Calculated properties

tetragonal Ba2CrO3F [#129]; PBEsol; Debye temperature from elastic constants: 363.5 K
Ta5Al3C [P-31m]; HISS; N(E) within ~0.4 eV of EF: 0.256 states/eV per atom